Simulation summary

DFT (r2SCAN) run on YPt₂Al₅ [Immm] finished: shear modulus = 57.4 GPa, elastic modulus = 148 GPa, Poisson's coefficient ν = 0.29, calculated density = 7.15 g cm⁻³, bulk modulus = 118 GPa, elastic anisotropy index Aᵁ = 0.10